DFT results

## adsorbed atomic Ni on Si-terminated NiSi2(111)
rev-vdW-DF2 results
shortest bond from adsorbate Ni to surface Si: 2.20 Å
shortest bond from adsorbate Ni to surface Ni: 2.57 Å

## Ni(tmeda)Cl2 adsorbed on Ni/Si-terminated NiSi(010) (axes b < a < c), tmeda: tetramethylethylenediamine
rev-vdW-DF2 results
remark: some starts fell apart, so it may be short-lived
shortest bond from adsorbate Ni to surface Si: 2.40 Å
shortest bond from adsorbate Cl to surface Ni: 2.28 Å
longest Ni-N bond length within the adsorbate: 2.31 Å
C-N bond length within the adsorbate: 1.48 Å
C-C bond length within the adsorbate: 1.52 Å
longest Ni-Cl bond length within the adsorbate: 2.23 Å